Relaxed structures from a DFT study of interstitial Ga at the 90° Shockley partial in Si (Fd-3m)

They can include metastable forms and reference structures, such as a clean host or a free molecule. Learned potentials proposed many of the starting structures, and made any amorphous part.

The defect in the dipole's cell (GaSi576, charge +3), relaxed in r2SCAN:
577
Lattice="18.8602 -18.9094 0.0129 21.0645 18.9094 -0.0214 0 0 15.3992" pbc="T T T"
Si 19.643 -16.148 0.016
Si 21.835 -15.349 0.018
Si 15.072 -12.994 0.012
Si 21.737 -12.989 0.013
Si 17.293 -12.203 0.014
Si 23.925 -12.161 0.011
Si 10.554 -9.852 0.013
Si 17.256 -9.837 0.011
Si 23.898 -9.817 0.008
Si 19.481 -9.059 0.01
Si 19.506 -6.698 0.012
Si 26.129 -6.695 0.001
Si 8.263 -5.885 0.008
Si 15.068 -5.896 0.004
Si 21.731 -5.917 0.009
Si 28.345 -5.931 0.022
Si 21.82 -3.561 0.012
Si 28.395 -3.583 0.034
Si 15.163 -3.53 0.005
Si 3.689 -2.759 0.018
Si 17.434 -2.758 0.005
Si 24.048 -2.79 0.008
Si 17.727 -0.407 0.014
Si 1.091 0.397 0.026
Si 19.961 0.398 -0.004
Si 20.251 2.749 0.007
Si 34.029 2.704 0.009
Si 7.341 2.788 0.001
Si 13.742 2.892 0.017
Si 22.498 3.545 0.006
Si 29.32 3.493 0.042
Si 15.951 3.603 0.007
Si 36.237 3.551 0
Si 16.016 5.939 0.01
Si 22.616 5.905 0.004
Si 29.369 5.893 0.016
Si 18.227 6.707 0.003
Si 24.858 6.682 0.004
Si 31.625 6.661 -0.005
Si 24.895 9.05 0.002
Si 11.644 9.062 -0.009
Si 18.252 9.055 0.005
Si 13.852 9.824 0.024
Si 20.46 9.846 -0.002
Si 27.129 9.83 0.012
Si 20.429 12.205 -0.005
Si 27.107 12.206 0
Si 16.031 12.93 -0.012
Si 22.639 12.993 -0.006
Si 22.542 15.354 -0.009
Si 18.12 16.132 -0.013
Si 30.615 -2.855 0.145
Si 3.353 -0.399 0.079
Si 7.632 0.425 0.072
Si 13.831 12.158 0.056
Si 13.346 0.61 0.263
Si 31.227 -0.63 0.665
Si 11.133 0.614 1.256
Si 33.414 -0.615 1.678
Si 11.718 -3.427 1.806
Si 10.577 2.865 1.76
Si 16.328 -16.144 1.94
Si 18.532 -15.344 1.942
Si 18.421 -12.986 1.937
Si 25.023 -12.959 1.922
Si 13.9 -12.252 1.935
Si 20.63 -12.2 1.936
Si 13.892 -9.86 1.928
Si 20.593 -9.841 1.933
Si 27.187 -9.818 1.908
Si 16.13 -9.063 1.938
Si 29.407 -9.094 1.926
Si 9.432 -9.04 1.941
Si 22.802 -9.047 1.934
Si 29.403 -6.773 1.934
Si 16.161 -6.686 1.941
Si 22.827 -6.696 1.933
Si 9.437 -6.636 1.929
Si 18.405 -5.911 1.938
Si 25.043 -5.92 1.926
Si 11.687 -5.825 1.869
Si 25.124 -3.569 1.931
Si 4.838 -3.536 1.948
Si 18.505 -3.545 1.944
Si 33.767 -2.91 1.93
Si 20.753 -2.757 1.937
Si 14.053 -2.703 1.909
Si 21 -0.4 1.931
Si 27.569 -0.448 1.882
Si 23.252 0.397 1.903
Si 37.725 0.406 1.915
Si 23.594 2.742 1.927
Si 4.078 2.76 1.933
Si 16.962 2.754 1.938
Si 32.745 3.392 1.92
Si 19.187 3.544 1.935
Si 25.884 3.498 1.936
Si 6.232 3.606 1.904
Si 12.711 3.728 1.921
Si 32.725 5.808 1.917
Si 19.298 5.901 1.931
Si 25.984 5.875 1.919
Si 12.734 6.035 1.932
Si 14.95 6.737 1.934
Si 21.521 6.696 1.929
Si 8.344 6.767 1.863
Si 28.266 9.038 1.938
Si 14.955 9.065 1.946
Si 21.559 9.058 1.927
Si 17.158 9.842 1.929
Si 23.784 9.845 1.925
Si 17.125 12.186 1.929
Si 23.761 12.211 1.923
Si 19.319 12.985 1.922
Si 25.985 13.006 1.926
Si 19.219 15.339 1.915
Si 21.408 16.142 1.915
Si 21.093 18.503 1.924
Si 31.598 -6.008 2.017
Si 27.341 -2.805 1.954
Si 7.063 -2.709 1.955
Si 14.523 -0.375 2.011
Si 4.484 0.412 1.998
Si 16.739 0.399 1.964
Si 30.392 2.65 2.018
Si 28.245 6.64 1.964
Si 31.583 -3.68 2.088
Si 6.795 -0.343 2.106
Si 29.82 0.315 2.315
Si 11.232 -0.344 3.461
Si 34.279 0.347 3.692
Si 9.471 3.682 3.696
Si 26.089 -9.072 3.84
Si 12.775 -9.033 3.845
Si 12.79 -6.633 3.824
Si 10.66 -2.651 3.754
Si 24.283 -0.409 3.828
Si 36.585 -0.415 3.786
Si 1.112 0.405 3.846
Si 26.499 0.38 3.783
Si 33.989 2.71 3.825
Si 13.682 2.781 3.828
Si 36.216 3.537 3.832
Si 22.628 5.907 3.85
Si 9.449 6.007 3.765
Si 24.874 6.685 3.845
Si 24.913 9.062 3.845
Si 20.42 12.195 3.848
Si 27.151 12.254 3.846
Si 22.629 12.983 3.845
Si 22.525 15.342 3.84
Si 18.118 16.145 3.837
Si 19.648 -16.145 3.867
Si 21.839 -15.344 3.869
Si 15.065 -13.006 3.856
Si 21.732 -12.991 3.861
Si 17.288 -12.212 3.859
Si 23.927 -12.196 3.857
Si 10.547 -9.871 3.86
Si 23.888 -9.851 3.856
Si 17.259 -9.846 3.858
Si 19.484 -9.062 3.857
Si 19.516 -6.699 3.857
Si 26.09 -6.744 3.852
Si 28.306 -6.04 3.853
Si 15.049 -5.873 3.864
Si 21.74 -5.908 3.856
Si 8.326 -5.805 3.863
Si 28.327 -3.732 3.865
Si 21.841 -3.55 3.855
Si 34.827 -3.618 3.885
Si 15.12 -3.496 3.872
Si 8.314 -3.391 3.853
Si 3.665 -2.768 3.863
Si 24.068 -2.764 3.852
Si 17.41 -2.747 3.87
Si 3.341 -0.407 3.869
Si 17.704 -0.395 3.931
Si 13.427 0.423 3.903
Si 19.967 0.396 3.888
Si 20.261 2.748 3.86
Si 26.98 2.703 3.879
Si 7.296 2.891 3.856
Si 22.509 3.542 3.854
Si 15.898 3.551 3.857
Si 29.359 5.82 3.908
Si 15.992 5.905 3.86
Si 31.61 6.635 3.85
Si 18.208 6.684 3.853
Si 11.643 6.773 3.852
Si 18.241 9.037 3.852
Si 11.638 9.093 3.859
Si 13.858 9.817 3.876
Si 20.45 9.835 3.852
Si 27.151 9.862 3.855
Si 13.843 12.141 3.908
Si 16.027 12.949 3.862
Si 30.464 -2.873 4.021
Si 29.318 3.418 3.972
Si 7.705 0.601 4.121
Si 29.901 -0.631 4.552
Si 9.907 0.604 5.123
Si 27.685 -0.617 5.524
Si 10.445 2.849 5.628
Si 11.708 -3.438 5.739
Si 33.421 -0.434 5.711
Si 37.71 0.398 5.705
Si 8.358 6.747 5.715
Si 21.111 18.51 5.742
Si 16.3 -16.152 5.783
Si 18.512 -15.356 5.789
Si 18.41 -12.995 5.788
Si 25.022 -12.945 5.796
Si 13.94 -12.205 5.78
Si 20.622 -12.209 5.787
Si 13.913 -9.829 5.768
Si 20.584 -9.85 5.785
Si 27.193 -9.829 5.761
Si 22.793 -9.062 5.779
Si 29.4 -9.064 5.794
Si 9.431 -9.049 5.787
Si 16.147 -9.049 5.78
Si 16.176 -6.681 5.778
Si 22.813 -6.713 5.783
Si 29.396 -6.741 5.802
Si 9.435 -6.648 5.784
Si 31.603 -6.001 5.84
Si 18.42 -5.908 5.781
Si 25.024 -5.946 5.777
Si 11.68 -5.834 5.762
Si 4.824 -3.552 5.779
Si 25.084 -3.61 5.781
Si 18.527 -3.547 5.782
Si 27.293 -2.899 5.77
Si 20.775 -2.754 5.782
Si 33.708 -2.797 5.78
Si 7.034 -2.71 5.769
Si 14.012 -2.698 5.819
Si 21.058 -0.402 5.793
Si 4.325 0.407 5.821
Si 23.298 0.402 5.779
Si 16.948 2.748 5.787
Si 4.081 2.772 5.782
Si 23.597 2.753 5.782
Si 19.181 3.536 5.78
Si 25.869 3.53 5.784
Si 32.86 3.512 5.781
Si 6.241 3.628 5.8
Si 12.657 3.583 5.754
Si 12.702 5.929 5.764
Si 19.296 5.897 5.779
Si 25.974 5.896 5.778
Si 32.784 5.884 5.772
Si 14.915 6.695 5.784
Si 21.523 6.687 5.775
Si 28.23 6.662 5.805
Si 14.937 9.035 5.798
Si 21.559 9.05 5.774
Si 28.261 9.048 5.783
Si 17.148 9.812 5.776
Si 23.785 9.832 5.772
Si 17.126 12.155 5.773
Si 23.757 12.2 5.767
Si 19.313 12.985 5.77
Si 25.979 12.992 5.769
Si 19.221 15.345 5.764
Si 21.413 16.145 5.765
Si 31.58 -3.678 5.894
Si 6.531 -0.376 5.882
Si 16.575 0.405 5.852
Si 30.637 2.679 5.881
Si 14.256 -0.336 5.95
Si 31.24 0.375 6.173
Si 9.813 -0.377 7.308
Si 26.769 0.337 7.542
Si 10.41 -2.684 7.596
Si 24.449 -0.41 7.646
Si 34.525 0.372 7.596
Si 9.466 3.674 7.587
Si 9.44 5.997 7.643
Si 19.643 -16.148 7.714
Si 21.836 -15.349 7.717
Si 15.07 -12.993 7.711
Si 21.737 -12.989 7.712
Si 17.292 -12.201 7.714
Si 23.924 -12.162 7.711
Si 10.55 -9.864 7.714
Si 17.259 -9.834 7.711
Si 23.897 -9.818 7.708
Si 12.784 -9.052 7.695
Si 19.485 -9.053 7.71
Si 26.106 -9.038 7.686
Si 12.813 -6.668 7.673
Si 19.516 -6.689 7.712
Si 26.127 -6.697 7.702
Si 8.263 -5.886 7.707
Si 15.067 -5.898 7.704
Si 21.743 -5.903 7.708
Si 28.339 -5.929 7.722
Si 28.384 -3.584 7.731
Si 34.811 -3.635 7.681
Si 8.187 -3.512 7.697
Si 15.164 -3.531 7.705
Si 21.849 -3.541 7.711
Si 3.689 -2.759 7.718
Si 17.436 -2.758 7.706
Si 24.084 -2.753 7.703
Si 17.734 -0.407 7.715
Si 36.733 -0.411 7.658
Si 1.095 0.398 7.724
Si 19.973 0.395 7.698
Si 20.259 2.747 7.707
Si 27.025 2.696 7.667
Si 34.018 2.706 7.707
Si 7.341 2.788 7.701
Si 13.74 2.893 7.716
Si 29.332 3.436 7.738
Si 22.507 3.542 7.706
Si 15.948 3.604 7.707
Si 36.229 3.551 7.699
Si 29.364 5.832 7.717
Si 16.015 5.941 7.709
Si 22.62 5.903 7.704
Si 31.61 6.645 7.695
Si 11.646 6.741 7.683
Si 18.226 6.707 7.702
Si 24.863 6.679 7.704
Si 24.897 9.046 7.701
Si 11.642 9.064 7.691
Si 18.252 9.055 7.704
Si 13.85 9.824 7.723
Si 20.46 9.846 7.698
Si 27.132 9.826 7.711
Si 20.429 12.205 7.694
Si 27.108 12.203 7.699
Si 16.026 12.938 7.686
Si 22.639 12.992 7.693
Si 22.543 15.354 7.69
Si 18.111 16.133 7.686
Si 3.355 -0.399 7.778
Si 7.632 0.425 7.771
Si 13.828 12.157 7.754
Si 30.598 -2.852 7.852
Si 13.342 0.611 7.963
Si 31.146 -0.61 8.357
Si 11.13 0.614 8.956
Si 33.351 -0.609 9.355
Si 11.718 -3.427 9.505
Si 10.575 2.865 9.46
Si 16.329 -16.143 9.634
Si 18.533 -15.343 9.639
Si 18.422 -12.984 9.635
Si 25.023 -12.959 9.622
Si 13.898 -12.252 9.634
Si 20.631 -12.197 9.635
Si 13.892 -9.86 9.627
Si 20.595 -9.838 9.632
Si 27.185 -9.818 9.608
Si 16.131 -9.062 9.637
Si 29.405 -9.092 9.627
Si 9.433 -9.041 9.639
Si 22.805 -9.042 9.633
Si 29.399 -6.771 9.634
Si 16.164 -6.685 9.64
Si 22.833 -6.689 9.633
Si 9.437 -6.637 9.628
Si 18.409 -5.908 9.636
Si 25.049 -5.908 9.626
Si 11.687 -5.825 9.567
Si 25.14 -3.555 9.631
Si 4.839 -3.536 9.646
Si 18.514 -3.542 9.642
Si 33.754 -2.899 9.624
Si 20.765 -2.753 9.632
Si 14.052 -2.703 9.607
Si 21.043 -0.4 9.617
Si 27.615 -0.426 9.586
Si 23.316 0.39 9.57
Si 37.728 0.407 9.602
Si 23.62 2.741 9.62
Si 4.078 2.76 9.632
Si 16.962 2.755 9.636
Si 32.738 3.389 9.624
Si 19.187 3.544 9.631
Si 25.912 3.496 9.612
Si 6.232 3.606 9.604
Si 12.71 3.728 9.621
Si 32.723 5.804 9.616
Si 19.298 5.901 9.629
Si 25.99 5.872 9.619
Si 12.733 6.036 9.631
Si 14.949 6.737 9.634
Si 21.522 6.695 9.627
Si 8.344 6.768 9.563
Si 28.27 9.031 9.635
Si 14.955 9.065 9.644
Si 21.56 9.057 9.626
Si 17.157 9.842 9.626
Si 23.784 9.844 9.623
Si 17.124 12.186 9.622
Si 23.762 12.211 9.621
Si 19.318 12.986 9.619
Si 25.985 13.007 9.623
Si 19.218 15.339 9.609
Si 21.408 16.142 9.612
Si 21.095 18.503 9.618
Si 31.596 -6.015 9.717
Si 27.356 -2.782 9.658
Si 7.063 -2.709 9.654
Si 14.522 -0.375 9.708
Si 4.485 0.412 9.698
Si 16.737 0.399 9.659
Si 30.389 2.651 9.723
Si 28.252 6.631 9.655
Si 31.579 -3.69 9.778
Si 6.795 -0.343 9.806
Si 29.814 0.347 10.009
Si 11.231 -0.344 11.161
Si 34.29 0.343 11.352
Si 9.47 3.682 11.396
Si 26.09 -9.068 11.54
Si 12.776 -9.03 11.544
Si 12.79 -6.632 11.522
Si 24.072 -2.76 11.55
Si 10.659 -2.651 11.453
Si 24.293 -0.406 11.532
Si 36.593 -0.415 11.473
Si 1.112 0.405 11.543
Si 26.508 0.388 11.47
Si 34.001 2.705 11.514
Si 13.682 2.781 11.527
Si 22.514 3.54 11.54
Si 36.223 3.536 11.529
Si 22.629 5.905 11.547
Si 9.448 6.006 11.465
Si 31.612 6.639 11.548
Si 24.875 6.686 11.54
Si 18.241 9.037 11.549
Si 24.913 9.063 11.543
Si 20.45 9.835 11.55
Si 27.151 9.864 11.549
Si 20.42 12.194 11.545
Si 27.15 12.255 11.543
Si 22.629 12.983 11.544
Si 22.525 15.342 11.538
Si 18.121 16.144 11.532
Si 19.649 -16.145 11.565
Si 21.839 -15.344 11.568
Si 15.066 -13.006 11.553
Si 21.733 -12.99 11.561
Si 17.29 -12.212 11.558
Si 23.928 -12.195 11.556
Si 10.549 -9.867 11.559
Si 17.261 -9.845 11.556
Si 23.889 -9.849 11.555
Si 19.485 -9.06 11.556
Si 19.518 -6.698 11.556
Si 26.091 -6.738 11.552
Si 28.307 -6.033 11.557
Si 15.05 -5.872 11.562
Si 21.742 -5.906 11.556
Si 8.326 -5.805 11.561
Si 28.33 -3.723 11.567
Si 34.833 -3.624 11.565
Si 15.121 -3.494 11.569
Si 21.845 -3.548 11.554
Si 8.314 -3.391 11.552
Si 3.664 -2.768 11.562
Si 17.412 -2.746 11.565
Si 3.341 -0.407 11.568
Si 17.709 -0.394 11.62
Si 13.426 0.423 11.601
Si 19.974 0.395 11.565
Si 20.265 2.748 11.553
Si 26.986 2.71 11.575
Si 7.295 2.891 11.556
Si 15.898 3.552 11.555
Si 29.361 5.831 11.611
Si 15.992 5.905 11.559
Si 18.208 6.684 11.551
Si 11.643 6.772 11.552
Si 11.638 9.092 11.558
Si 13.859 9.814 11.576
Si 13.846 12.137 11.605
Si 16.03 12.945 11.556
Si 30.474 -2.878 11.717
Si 29.324 3.433 11.667
Si 7.704 0.601 11.821
Si 29.942 -0.623 12.211
Si 9.907 0.604 12.823
Si 27.665 -0.603 13.231
Si 10.446 2.849 13.328
Si 11.708 -3.436 13.437
Si 33.512 -0.467 13.387
Si 37.713 0.398 13.398
Si 8.358 6.748 13.414
Si 21.113 18.51 13.439
Si 16.305 -16.153 13.481
Si 18.515 -15.355 13.489
Si 18.412 -12.994 13.487
Si 25.022 -12.945 13.495
Si 13.947 -12.202 13.479
Si 20.622 -12.208 13.486
Si 13.914 -9.826 13.467
Si 20.585 -9.849 13.485
Si 27.194 -9.828 13.46
Si 22.794 -9.06 13.479
Si 29.401 -9.065 13.493
Si 9.431 -9.045 13.485
Si 16.148 -9.048 13.479
Si 16.175 -6.68 13.476
Si 22.813 -6.711 13.483
Si 29.4 -6.742 13.5
Si 9.435 -6.645 13.483
Si 31.609 -6.005 13.539
Si 18.418 -5.909 13.479
Si 25.026 -5.941 13.478
Si 11.681 -5.832 13.461
Si 4.823 -3.552 13.479
Si 25.083 -3.602 13.483
Si 18.521 -3.548 13.478
Si 27.299 -2.895 13.481
Si 20.768 -2.756 13.477
Si 33.731 -2.825 13.474
Si 7.034 -2.71 13.469
Si 14.014 -2.697 13.517
Si 21.034 -0.402 13.484
Si 4.323 0.406 13.52
Si 16.578 0.405 13.544
Si 23.262 0.405 13.46
Si 16.95 2.748 13.484
Si 4.08 2.772 13.481
Si 23.582 2.752 13.479
Si 19.183 3.536 13.474
Si 25.85 3.537 13.465
Si 32.895 3.52 13.477
Si 6.241 3.628 13.5
Si 12.658 3.582 13.454
Si 12.702 5.927 13.463
Si 19.296 5.898 13.476
Si 25.97 5.903 13.478
Si 32.79 5.894 13.468
Si 14.916 6.693 13.484
Si 21.522 6.687 13.472
Si 28.224 6.68 13.497
Si 14.939 9.034 13.498
Si 21.559 9.05 13.473
Si 28.257 9.061 13.481
Si 17.149 9.811 13.475
Si 23.784 9.833 13.47
Si 17.128 12.153 13.47
Si 23.757 12.2 13.466
Si 19.315 12.984 13.469
Si 25.978 12.992 13.468
Si 19.223 15.344 13.461
Si 21.414 16.145 13.463
Si 31.592 -3.682 13.587
Si 6.53 -0.376 13.582
Si 14.259 -0.336 13.646
Si 30.661 2.707 13.569
Si 31.348 0.363 13.812
Si 9.814 -0.376 15.008
Ga 29.11 0.825 15.113
Si 10.411 -2.683 15.295
Si 26.576 0.312 15.258
Si 34.549 0.373 15.297
Si 9.467 3.674 15.287
Si 9.44 5.996 15.342
Si 12.789 -9.046 15.394
Si 26.108 -9.037 15.385
Si 12.814 -6.663 15.373
Si 34.824 -3.645 15.385
Si 8.187 -3.512 15.397
Si 24.294 -0.448 15.37
Si 36.753 -0.411 15.359
Si 26.969 2.721 15.37
Si 11.647 6.739 15.382
